DFT results

compound	symmetry	system	functional	remark	¹⁷⁷Hf isotropic hyperfine parameter a_iso [MHz]	axial part (A∥ − A_iso)/2 of the ¹⁷⁷Hf hyperfine tensor [MHz]
HfO2	Pca21, no. 29	zirconium-for-hafnium substitution neighboring a carbon-for-oxygen substitution, charge +1, spin 1/2, on the O site with 4 Hf at a mean 2.18 Å, about C1 symmetry, nucleus: Hf with 6 O at 2.02 to 2.35 Å and 1 C at 2.52 Å, 2.52 Å from the atom with the most spin	HSE06	the electron may be partly the host's own; the isotropic part lacks core polarization	28.4	6.90